Sr2HfZrO6 (Fm-3m) / DFT-PBEsol / electron effective mass: 0.48 m0